Al4RuMo in Cmmm; r²SCAN; computed energy gap 0.00 eV
Cd2STe in P3m1, As_S (site 2 of 3), site fraction 1/9; WC (remark: doubtful: it includes the strain energy of another functional's geometry); substitution energy E_sub 1.67 eV
Mg6CrWN8 in Cm; r²SCAN; orientationally averaged effective hole mass (harmonic average) 1.155 m_e; E_mix (ref. Mg3CrN4 and Mg3WN4, both C2/m) 9.964 meV per atom
La2Mg3Sr in P4/mmm; r²SCAN; a 4.044 Å; c lattice constant 12.19 Å; theoretical density 3.651 g/cm^3; nearest-neighbor distance averaged over all atoms 3.477 Å; shortest interatomic distance d_min 3.432 Å
NiPd in P3m1; SevenNet-l3i5 (machine-learned potential) (remark: without LO-TO splitting); highest Γ-point phonon frequency 288 cm-1
InAl3As4 in P3m1, (11-20) surface, 4.1 Å film; HLE16; conduction band minimum below the vacuum level 4.10 eV
SnCa2GeSe4 in P2/m, neutral Va_Se (next to 3 Ca, 1 Ge and 2 Sn), supercell size: 32 atoms; GGA-PBEsol; computed maximum gap around the Fermi energy 0.838 eV; computed energy gap between occupied and unoccupied states 0.838 eV
BaSn2O3 in C2, neutral Sn interstitial, 36-atom cell, from the pure elements; GGA-PBEsol; defect formation enthalpy ΔHf 2.27 eV
Ba2Cu2S3O in Fmmm; r²SCAN; bulk elastic modulus 62 GPa
GaZn2PtSc4 in R-3m, Hf_Sc (8-fold site), site fraction 1/16; HSE; near-Fermi-level density of states (DOS, window half-width ≈ 0.4 eV) 0.370 states/eV per atom
CuCa2SrF8 in P-1, neutral Cu_i, supercell size: 36 atoms; r²SCAN; largest displacement of a host atom 1.185 Å
Ga8BiTa15C8 in P3m1; AM05; near-Fermi-level density of states (DOS, window half-width ≈ 0.4 eV) 0.359 states/eV per atom
Rh3YP in I4mm, neutral Va_Y, supercell size: 25 atoms, reference: pure elements; MACE-MPA-0 (machine-learned potential); defect formation enthalpy ΔHf 4.77 eV
RhCr in P4/mmm, (1 1 0) face, slab thickness = 9.2 Å; DFT-LDA (remark: doubtful); near-Fermi-level density of states (DOS, window half-width ≈ 0.2 eV) 1.591 states/eV per atom; degree of spin polarisation around EF 16.99 %; maximum site-projected spin moment 2.780 μB
Ba3RuO5 in Immm; GGA-PBEsol; formation energy per atom -2.27 eV/atom
AlRbPH in P63mc; r²SCAN; CBM effective mass 0.43 m_e
In2GeSTe2 in I4mm, (1 1 0) face, slab thickness = 5.9 Å; r²SCAN+SOC (remark: doubtful: it includes the strain energy of another functional's geometry); E_surf 0.12 J/m^2
Cr4NiGaS8 in I-4m2, neutral S vacancy (next to 3 Cr and 1 Ga), 28-atom cell; PBEsol+DMFT; long-time d-shell moment in the paramagnet (maximum over sites) 3.205 μB; maximum short-time (τ = 0) d-shell moment 3.432 μB
ruthenium diselenide (RuSe2) in C2/m, two-dimensional crystal, 1-layer-thick film; rMS-RPBEl (remark: doubtful: it includes the strain energy of another functional's geometry); formation energy per atom -0.29 eV/atom
tetragonal perovskite lead titanium oxide, Ir_Pb, site fraction 1/8; r²SCAN+rVV10 (remark: doubtful: the run may have ended in a false, metastable or unconverged electronic or spin state); maximum site-projected spin moment 0.575 μB
W3TaS5Se3 in P1; r²SCAN+D3(BJ); near-Fermi-level density of states (DOS, window half-width ≈ 0.4 eV) 0.242 states/eV per atom
Cu2NiAsS4 in I-42m, Zn substituting for Cu, 1 in 8; HSE (remark: doubtful: it includes the strain energy of another functional's geometry); substitution energy E_sub -0.77 eV
AuPt2 in I4/mmm, (1 1 0) face, slab thickness = 5.9 Å; GGA-PBEsol; near-Fermi-level density of states (DOS, window half-width ≈ 0.2 eV) 1.352 states/eV per atom
GaPd6Ca2 in C2/m, (0 0 1) face, slab thickness = 11.7 Å; HSE (remark: doubtful: it includes the strain energy of another functional's geometry); E_surf 0.86 J/m^2